## Ge2N2O (#36), (110) slab, slab thickness = 4.9 Å
PBE0@PBE results
electron affinity: 3.80 eV